[r2SCAN meta-GGA] amorphous In-Ga oxide (In:Ga = 1:1), O atom (neighbours Ga at 1.94 Å (which has 4 O), Ga at 1.95 Å (4 O), Ga at 2.17 Å (5 O), In at 2.25 Å (5 O)), defect-free, quenched sample 8 (remark: not checked against measurements; a learned potential made the glass): O 1s binding energy shift in the initial-state approximation, relative to the O mean in the pristine film = 0.86 eV
[rev-vdW-DF2] hydroxylated alpha-Al2O3 (0001) carrying 15.3 × 10¹⁴ bridging OH/cm², band of the Hf-O stretch of O bonded to two Al and Hf (mixed with the Al-O stretch of O bonded to two Al and Hf; one mode per cell) at the reacting site after the step O-H* + HfCl4 → O-HfCl3* + HCl, 1.4 nm² per periodic cell (remark: the product may have lower forms): mean bond length ⟨r⟩ of the stretching bonds = 1.990 Å
[transition-state theory on RPBE//r2SCAN+rVV10] TiN(111), with a full layer of NH in the places of the next N, reaction N-TiBr3* + NH3 → N-TiBr2(NH2)* + HBr (co-reactant's ligand exchange; following N-H* + TiBr4 → N-TiBr3* + HBr; the grafted Ti is bonded to one N and two NH of the surface), 0.93 nm² cell (remark: r2SCAN+rVV10 missed its lab check on barriers; a higher saddle may lie on the way; a lower path may exist): log₁₀ of the rate of crossing the barrier from the gas, per free site, in s⁻¹, at p = 1 Torr and T = 100 °C = -14.0, log₁₀ of the rate of crossing the barrier from the gas, per free site, in s⁻¹, at p = 1 Torr and T = 200 °C = -10.5, log₁₀ of the rate of crossing the barrier from the gas, per free site, in s⁻¹, at p = 1 Torr and T = 300 °C = -8.2, log₁₀ of the rate of crossing the barrier from the gas, per free site, in s⁻¹, at p = 1 Torr and T = 400 °C = -6.5, log10 of the surface reaction rate constant in s⁻¹, starting from the adsorbed state, at 100 °C = -7.4, log10 of the surface reaction rate constant in s⁻¹, starting from the adsorbed state, at 200 °C = -3.2
[HSE06 ΔSCF on r2SCAN+rVV10 geometries] bare Si(111), with adatoms and rest atoms (2×2), Al atom (in CH3AlCl; bonded to C and Cl, and to 2 Si of the surface) of reacted AlMe2Cl (split into CH3AlCl (on Si) and CH3 (on Si)), coverage 0.65 per nm² (remark: not checked against measurements; the real surface's full reconstruction is left out; other products may be lower): Al 2p3/2 core-level shift with respect to Al bound to 2 C and Cl in gaseous dimethylaluminum chloride = -2.26 eV
[one-shot HSE06 on r2SCAN+rVV10 orbitals and geometries] unsupported (-111) nanosheet comprising 6 cationic layers of m-Hf0.5Zr0.5O2 (P21/c), Hf and Zr in alternate planes, with 2 H2O taken up on each face, doped with 1 Si for Hf per 44 Å² cell, dopants in the second cation layer at the face with the higher vacuum level before doping (remark: the same calculation in r2SCAN+rVV10 missed its lab check): segregation energy relative to the film center (negative = favorable) = -0.387 eV per Si
[PBEsol on HSE06 geometries] MgO (Fm-3m), Li on Mg's site next to interstitial H, charge -1, spin 1/2, about C3v symmetry, nucleus: Li with 1 H at 1.69 Å and 3 O at 2.00 Å, part of the defect, 1.69 Å from the atom with the most spin (remark: this charge is never the stable one): isotropic hyperfine constant a(⁷Li) = 19.0 MHz, lithium-7 axial hyperfine parameter (A∥ − a_iso)/2 = 3.78 MHz, ⁷Li quadrupolar coupling constant CQ = -0.03 MHz, Voronoi spin population of the atom = 0.014 electrons
[LAK on r2SCAN geometries] amorphous In-Ga oxide (In:Ga = 1:5), H atom (of a hydroxyl; nearest O at 0.977 and 1.95 Å; its O has Ga at 1.90 Å (which has 4 O), Ga at 2.06 Å (5 O)) at interstitial H (charge +1; as a hydroxyl; nearest metals Ga at 2.4 Å, Ga at 2.6 Å, Ga at 2.9 Å, Ga at 2.9 Å and In at 3.1 Å) (remark: such values missed their lab check, which had only other elements; a learned potential made the glass; includes a lasting rearrangement of the glass): ²H QCC (C_Q) = 0.257 MHz, asymmetry parameter of the nuclear quadrupole interaction = 0.05
[ωB97X-D3(BJ)] the gas-phase protolysis Rh(CH2CHCHCH2)Cp + CH3C(O)OH → Rh(CH2CHCHCH2)(CH3C(O)O) + CpH: newly formed Rh–O bond distance in product 1 = 2.13 Å, Mayer bond order between the newly bonded Rh and O atoms in the first product = 0.80, Hirshfeld charge of Rh in the first product = 0.35 e, distance between the newly bonded H and C atoms in the second product = 1.11 Å, second-product Mayer bond order for the newly created H–C bond = 0.92